compound, symmetry, case, theory, remark, result
MnFePtNi9, P3m1, under biaxial strain of -1.6% in the (0001) plane, DFT-PBEsol, -, N(E) within ~0.4 eV of EF 1.114 states/eV per atom; DOS spin polarization near EF -34.48 %; maximum local spin moment 3.242 Bohr magnetons; total energy per atom referenced to zero strain 8.806 meV atom⁻¹; direction-averaged in-plane stress σip (positive for tension) -8.215 GPa
Au10InBi, C2, under biaxial strain of -1% in the (100) plane, DFT-PBEsol, -, maximum first-shell In–neighbour separation r_max 2.988 Å; out-of-plane strain ε⊥ for the (100) orientation 1.250 %
NaInSTe, I212121, -, DFT-PBEsol, -, calculated electronic band gap 1.6 eV
tetragonal CsPbI3, -, -, DFT-PBE, -, calculated direct band gap 1.593 eV
YScF6, P-3m1, -, SevenNet-l3i5+D3(BJ) (machine-learned potential), without LO-TO splitting, top zone-centre optical mode 592 cm^-1
HfNiGe2, Pmc2_1, under biaxial strain of +1.5% in the (001) plane, DFT (LDA), -, N(E) within ~0.2 eV of EF 0.569 states/eV per atom
Cs2PtAuO6, Fm-3m, under 20 GPa, PET-OMat-S (machine-learned potential), -, cell volume per atom 13 Å³ per atom
NaThCuS3, Cmcm, -, DFT-PBEsol, without LO-TO splitting, top zone-centre optical mode 318 cm^-1
HfZrN2, P4/mmm, -, revPBE, -, lowest Γ-point phonon frequency excluding acoustic modes (imaginary reported as negative) 170.8 cm^-1
LuTaPtZn, P4mm, keeping the ScTaPtZn lattice, LAK, -, N(E) within ~0.2 eV of EF 0.578 states/eV per atom; mean magnitude of the group velocity on the Fermi surface 4.431 10⁵ m/s
CdGeNP, P3m1, -, LAK, -, calculated direct band gap 1.009 eV
IrPt2NiSi4, Pm, "(001) biaxial strain, ε∥ = -4.5%, ε⊥ = 0", PET-OMat-S (machine-learned potential), -, total energy per atom referenced to zero strain 89.74 meV atom⁻¹; direction-averaged in-plane stress σip (positive for tension) -24.85 GPa
Li2NbBiO6, R-3, -, SevenNet-0 (machine-learned potential), -, lowest Γ-point phonon frequency excluding acoustic modes (imaginary reported as negative) 79.61 cm^-1
ScPbPBr2, P-6m2, -, DFT (LDA), -, formation enthalpy -0.7 eV per atom
ZrH4, C2/c, -, DFT-r2SCAN, doubtful: it includes the strain energy of another functional's geometry, formation enthalpy 0.6 eV per atom
Ti2VMoN4, Cm, -, DFT-PBE, -, minimum distance from V to its nearest neighbors 2.018 Å; maximum first-shell V–neighbour separation r_max 2.217 Å